First-principles data

aqueous-phase conversion of [Ni(OH)$_2$(H$_2$O)$_4$]⁺ to [Ni(OH)$_3$(H$_2$O)$_3$] with release of H⁺ / ωB97M-V/C-PCM//B3LYP-D4 with no outer waters and a literature proton hydration energy (remark: the same calculation in ωB97M-V/SMD missed its lab check) / pKa at 25 °C: 3.5